Calculated properties

Ag3VO4 [C2/c] was studied in r2SCAN, where its theoretical Eg (direct) equals 1.48 eV.
LiBeAs [R3m, rhombohedral] was studied in r2SCAN, where its theoretical Eg (direct) equals 2.48 eV.
Within HSE06, La6OsI10 [P-1, triclinic] is found to have a theoretical Eg (direct) of 0.78 eV.
Sr2NiIrO6 [C2/m, monoclinic] was studied in r2SCAN+U, where its theoretical Eg (direct) equals 0.83 eV.
Within HSE06, NaLuSe2 [R-3m, rhombohedral] is found to have a theoretical Eg (direct) of 3.92 eV.
Within HSE06, RbMnI3 [Imma, orthorhombic] is found to have a theoretical Eg (direct) of 2.99 eV.
Within r2SCANh, SrLaCuH6 [P3m1, trigonal] is found to have a theoretical Eg (direct) of 1.77 eV, a D_calc of 4.99 g/cm^3 and an energy relative to competing phases of 81 meV/atom.
MgZrN2 [R-3m] was studied in HSE06, where its theoretical Eg (direct) equals 3.21 eV and its D_calc equals 5.24 g/cm^3.
CsV2AsO8 [P-3, trigonal] was studied in HSE06, where its theoretical Eg (direct) equals 4.31 eV.
Tl2TcCl6 [Fm-3m] was studied in HSE06, where its theoretical Eg (direct) equals 3.07 eV.
Within r2SCAN, Ca4MnO5 [R-3m, rhombohedral] is found to have a theoretical Eg (direct) of 2.66 eV.
Re2GaAlGe2 [P4/nmm] was studied in r2SCAN, where its theoretical Eg (direct) equals 0.76 eV.